Simulation summary

compound  symmetry  case  experiment  method  remark  result
cubic V$_{6}$AlGe  Pm-3  -  -  r2SCAN meta-GGA  without LO-TO splitting  maximum zone-center phonon frequency (no LO-TO splitting) 361 cm-1
tetragonal Sr$_{3}$Y$_{2}$O$_{6}$  I4/mmm  -  -  TASK  -  m$_{h}$* (harmonic average over directions) 1.455 m0
PtSi4C4Sn  P3m1  -  -  DFT (PBEsol)  -  density 6.226 g/cc; average distance from each atom to its closest neighbor 1.934 Å; lattice constant a 3.174 Å; c lattice constant 14.50 Å; average distance from the Pt site to its 3 nearest neighbors 2.304 Å
tetragonal NaKPdH$_{2}$  I4mm  -  -  HSE06 hybrid DFT  doubtful: it includes the strain energy of another functional's geometry  ΔH$_{f}$ -0.31 eV atom⁻¹
hcp Ag  P6$_{3}$/mmc  -  Ag (Fm-3m): plasma energy = 9.2 eV (optical constants), plasma energy = 9.1 eV (Drude model parameter)  DFT-LDA  -  D(E) averaged from about 0.4 eV below to about 0.4 eV above E$_{F}$ 0.266 states/eV per atom; largest normal-mode wavenumber at the simulation cell's Brillouin-zone center 200.4 cm-1; intraband plasma frequency ω$_{p}$ (isotropic average) 9.285 eV; ab-plane unscreened plasma frequency 9.259 eV; Drude plasma energy ħω_p along the c axis 9.337 eV; mean ρ$_{0}$ × λ over crystal directions 8.022 10⁻¹⁶ Ω m²
tetragonal Zr$_{6}$Ti$_{4}$AgAu  I4/mmm  -  -  r2SCAN+rVV10  -  ΔH$_{f}$ -0.09 eV atom⁻¹
monoclinic NaLiH$_{4}$O$_{2}$BrI  Pm  -  -  DFT-LDA  doubtful: it includes the strain energy of another functional's geometry  excess enthalpy over a mechanical mixture of Pmm2 Li$_{2}$H$_{4}$O$_{2}$BrI and Pmm2 Na$_{2}$H$_{4}$O$_{2}$BrI -1.522 meV/atom
tetragonal CuAlI$_{4}$  I-4  -  -  HSE06 hybrid DFT  -  largest normal-mode wavenumber at the simulation cell's Brillouin-zone center 347.6 cm-1
LiRuP2O6  R3  -  -  r2SCAN+SOC  -  net magnetization 0.10 μB/atom
Sr2Pd2Mn2SiGe3  C2  -  -  DFT (PBEsol)  -  ΔH$_{f}$ -0.53 eV atom⁻¹
orthorhombic CaCdZn$_{2}$S$_{4}$  Amm2  +1.5% axial strain in the [100] direction  -  PET-MAD-S 1.6 (machine-learned potential)  -  V/N 23.6 Å³/atom
monoclinic TiNiSi$_{4}$  C2/m  -  -  r2SCAN meta-GGA  -  D(E) averaged from about 0.4 eV below to about 0.4 eV above E$_{F}$ 0.335 states/eV per atom
tetragonal KNaLi$_{2}$Se$_{2}$  P4mm  -  -  PET-MAD-S 1.6 (machine-learned potential)  without LO-TO splitting  maximum zone-center phonon frequency (no LO-TO splitting) 376 cm-1
AuPd3  I4/mmm  -  -  r2SCAN meta-GGA  -  electron-phonon resistivity at 300 K 12.1 μΩ·cm
Mn2B  I4/mcm  -  -  AM05  -  D(E) averaged from about 0.4 eV below to about 0.4 eV above E$_{F}$ 0.952 states/eV per atom
tetragonal ordered HgSe$_{0.125}$Te$_{0.875}$  P-4m2  -  -  PET-OMat-S (machine-learned potential)  -  ΔH$_{f}$ -0.16 eV atom⁻¹